{"formula": "Cd3STe2", "sg": "#8", "case": "at 0.5 GPa", "xc": "Stillinger-Weber (force field)", "volume [Å³ per atom]": 30.4}
{"formula": "MgZnSbI", "sg": "#156", "xc": "PBEsol", "volume [Å³ per atom]": 34.0}